amorphous Zn2SiO4, reaction Zn-O + CH3OH → Zn-OCH3 + H-O of one molecule with one Zn-O bond, at one 1.94 Å bond picked for a low transition state, with the attacked Zn bonded to 4 O, and the leaving O to 1 Si and 2 Zn at angles of 91° and 164° to the bond, in the product
functional: r2SCAN+rVV10
remark: a learned potential made the glass; other bonds change too; the attacked bond doesn't fully break
Bader effective charge of the Zn being attacked: 1.39 e
Bader charge of the leaving oxygen: -1.49 e
Bader charge of the oxygen from the molecule: -1.20 e
Bader effective charge of the H atom that undergoes transfer: 0.66 e